orthorhombic Sc<sub>3</sub>Ag<sub>2</sub>C [Cmmm] by r2SCAN → shear modulus G 28.5 GPa, modulus of elasticity in tension 77.4 GPa, Poisson's ratio σ 0.36, calculated density 5.60 g cm⁻³, inverse volume compressibility 89.9 GPa, universal anisotropy 2.7
orthorhombic Cs<sub>2</sub>MnO<sub>4</sub> [Pnma] by HSE06 → calculated VBM–CBM gap 1.97 eV